- Pb2FeTaO6 (space group P4/mmm), -2% biaxial strain in the (100) plane: PBE magnetic moment 0.4 μB per atom
- Mn2CO (space group P-6m2): PBEsol+U magnetic moment 2.0 μB per atom
- Tl-2201 (Tl2201) (space group I4/mmm, no. 139), (100) plane strained biaxially by +0.75%: PBE magnetic moment 0.0 μB per atom
- Co3Pd2 (space group R-3m, no. 166): LDA magnetic moment 1.2 μB per atom
- Co2FeC (space group Pnma, no. 62): PBE magnetic moment 1.0 μB per atom
- spinel Co2TiO4 (space group Fd-3m): PBE magnetic moment 0.9 μB per atom
- AgFe2Co3O8 (space group R3m): r2SCAN magnetic moment 0.0 μB per atom
- FeMnTe2 (space group P-3m1, no. 164), uniaxial strain ∥ [0001]: +0.5%: PBE magnetic moment 1.2 μB per atom